- Sn2TiS2Se4 (P-3m1): HSE06 hybrid DFT computed E$_{gap}$ 0.9 eV